Computed values

PtS2 (platinum disulfide) (space group P-3m1, No. 164), ε_biax = +2% in the (0001) plane, all other strains zero
functional: PBE+D3(BJ)
wavenumber of the lowest-lying optical phonon at the Brillouin zone centre (negative if imaginary): 286.0 cm^-1